Simulation summary

HSEsol run on triclinic LuO2 (P-1) finished: computed VBM–CBM gap = 0.00 eV
HSE run on monoclinic ZnGa2S2Te2 (C2) (remark: doubtful) finished: hole effective mass m_h* harmonically averaged over directions = 0.299 m_0
HISS run on orthorhombic TiNiAl2 (Cmcm) finished: average volume per atom = 14.1 Å³/atom
GGA-PBEsol run on tetragonal MgCdSi2P4 (I-4) finished: average volume per atom = 20.8 Å³/atom
r²SCAN run on hexagonal YPd2Al3 (P6/mmm), (10-10) biaxial strain, ε = -1.5% finished: average volume per atom = 17.1 Å³/atom
HSE run on monoclinic Zn3AsBr2Cl (Pm) finished: computed VBM–CBM gap = 2.20 eV
TASK run on InGaAl2Sb4 (P-4m2) finished: hole effective mass m_h* harmonically averaged over directions = 0.161 m_0
HSE run on cubic TiCu2Ga (Fm-3m) finished: density of states within about 0.2 eV of the Fermi energy = 0.321 states/eV per atom, ⟨v_F⟩ = 6.642 10⁵ m/s